First-principles data

Task: estimate the DFT (r2SCAN) result for Hf4C3S (P63/mmc).
Answer: shear modulus G 151 GPa and Young's modulus of elasticity 365 GPa

Task: estimate the hybrid DFT (HSE06) result for Ba8PtHf7O24 (P-3m1).
Answer: computed band-gap energy 4.43 eV

Q: What does r2SCANh give for Cs7Li4TlTa4O16 (P1)?
A: The volumetric mass density is 5.49 g/cc and the decomposition energy (negative if stable) is 24 meV per atom.

Q: What does hybrid DFT (HSE06) give for scandium(III) sulfide (Immm)?
A: The computed band-gap energy is 2.01 eV.
In the lab, Sc2S3 (Fddd) shows a band gap of 2.8 eV.

Task: estimate the DFT (r2SCAN) result for Fe8Al (I4/mmm).
Answer: volumetric mass density 7.34 g/cc, decomposition energy (negative if stable) 28 meV per atom, cohesive energy 4.61 eV per atom and density of states at the Fermi energy 0.62 per eV per atom

Task: estimate the DFT (r2SCAN) result for Mg3Ta3Au4 (P4/mmm).
Answer: volumetric mass density 13.14 g/cc, decomposition energy (negative if stable) 42 meV per atom, cohesive energy 4.64 eV per atom and density of states at the Fermi energy 0.40 per eV per atom

Task: estimate the an independent-particle absorption spectrum (r2SCAN, shifted to HSE06's gap) result for YZr3Pt4Sn3Sb (P-43m).
Answer: computed absorption onset relative to the band gap 0.45 eV, refractive-index anisotropy at 589 nm 0.000 and index of refraction at 589 nm 5.26

Task: estimate the Meep, on r2SCAN result for Ta2IrAl3 (P63/mmc).
Answer: dense-line contrast of the mask 95.8 % and two-pitch best-focus delta of the mask 6.1 nm

Q: What does r2SCAN+rVV10 give for Li6La4Se7 (R-3m)?
A: The magnetic moment per atom is 0.00 μ_B/atom.

Q: What does r2SCAN+rVV10 give for the (0001) surface of CsScP2S6 (P312)?
A: The ionization energy is 4.04 eV.

Q: What does r2SCAN with independent particles and HSE06's gap, at long wavelengths give for ordered LiTa0.125Nb0.875O3 (R3)?
A: The IPA birefringence Δn(0) in the static limit is 0.089 and the long-wavelength refractive index (IPA) is 2.14.

Q: What does r2SCAN, from the optical spectrum give for In9O8 (Fm-3m)?
A: The intraband plasma energy ħω_p is 2.47 eV.

Task: estimate the DFT (r2SCAN) result for cubic thulium dihydride.
Answer: minimum ħω_p over polarizations 5.11 eV, ratio of the second-largest to the largest principal plasma energy 1, solar absorptance of a flat surface 44 %, daylight transmittance at a film thickness of 200 nm 36 %, Q_LSP (−ε′/ε″) at 555 nm 0.00 and reflectance (555 nm) 14 %

Task: estimate the DFT (r2SCAN) result for samarium metaborate (Pca21) (temperature: 300).
Answer: lattice thermal conductivity κ_L in the c direction at 300 K from the phonon BTE with the r2SCAN functional 9.46 W m-1 K-1 and relative increase in r²SCAN κ_lat at T = 300 K on removing phonon-isotope scattering 4.8 %

Task: estimate the hybrid DFT (HSE06) result for Rb2Hf3O6(O2) (C2/m).
Answer: cell volume per atom 17.6 Å³ per atom

Task: estimate the r2SCAN+rVV10 result for Nb7O12F9 (R3).
Answer: computed band-gap energy 0.00 eV